Computed values

With r²SCAN ΔSCF, we obtain for a Zn atom (neighbours O at 1.97, 1.98, 2.12 and 2.17 Å; H at 1.72 Å; nearest metal Ga at 2.69 Å; 1.72 Å from the defect) at an O vacancy holding one H (charge -1; as H on metal; the missing O was bonded to 2 Ga and 1 Zn; nearest metals Ga at 1.6 Å, Ga at 1.6 Å, Zn at 2.3 Å, Ga at 2.9 Å and Ga at 3.1 Å) in amorphous Ga-Zn oxide (Ga:Zn = 5:1) (remark: not checked against measurements; a learned potential made the glass; metals trap two of the electrons; without the cell's charged background, about 0.2 eV higher per unit of positive charge) a zinc 2p core-level binding energy minus its mean value in the film without defects of 0.20 eV.

With r²SCAN ΔSCF, we obtain for a Zn atom (neighbours O at 1.89, 1.96, 1.99 and 2.00 Å; nearest metal Zn at 2.92 Å; 2.22 Å from the defect) at an O vacancy (charge +2; the missing O was bonded to 2 In and 2 Zn; nearest metals Zn at 2.2 Å, In at 2.5 Å, In at 2.6 Å, Zn at 2.7 Å and Zn at 3.1 Å) in amorphous In-Zn oxide (In:Zn = 1:2) (remark: not checked against measurements; a learned potential made the glass; without the cell's charged background, about 0.2 eV higher per unit of positive charge) a zinc 2p core-level binding energy minus its mean value in the film without defects of 0.09 eV.